crystal & symmetry & method & remark & heat of formation [eV/atom] \\
\hline
HgZnO2 & P3m1 & optB88-vdW & doubtful: it includes the strain energy of another functional's geometry & -0.93 \\
PbCd$_{4}$S$_{5}$ & I4/mmm & PET-MAD-S 1.6 (machine-learned potential) & - & -0.71 \\
NbZrCN & P4/mmm & PET-OMAD-S (machine-learned potential) & - & -1.26 \\
ScAlO$_{3}$ & R3c & GGA-PBEsol & - & -3.36 \\
ordered Sc$_{0.5}$Ga$_{0.5}$N & R-3m & PW91 & - & -1.17 \\
Zr$_{4}$PtSi$_{3}$ & Pm & GGA-PBE & - & -0.93 \\
BaAl$_{2}$PbO$_{6}$ & P4/mmm & MACE-MPA-0 (machine-learned potential) & - & -2.31 \\
In$_{2}$GaTlTe$_{6}$ & P-6m2 & MACE-MPA-0 (machine-learned potential) & - & -0.05 \\
Nb$_{5}$CN$_{4}$ & R-3m & r2SCAN+D3(BJ) & - & -1.09 \\
CsCdMnF$_{6}$ & Imma & PBE+U & - & -2.80 \\
SrTiSi2 & Pmc21 & PET-OMAD-S (machine-learned potential) & - & -0.37 \\
ordered Ti$_{0.5}$Hf$_{0.5}$Se$_{2}$ & Imma & GGA-PBEsol & - & -1.20 \\
PtMoS2Te2 & P3m1 & PET-OMat-S (machine-learned potential) & doubtful: it includes the strain energy of another functional's geometry & -0.18 \\
AgAuS & Cmcm & DFT-LDA & - & 0.06 \\
LiScZn$_{2}$O$_{4}$ & P4/mmm & GGA-PBE & - & -1.78 \\
ordered MgS$_{0.25}$Se$_{0.5}$Te$_{0.25}$ & Cm & DFT-LDA & - & -1.20 \\